DFT results

r2SCAN+D3(BJ) predicts that MgLu2SnO6 (R-3, #148) has a ΔE_f of -3.05 eV atom⁻¹.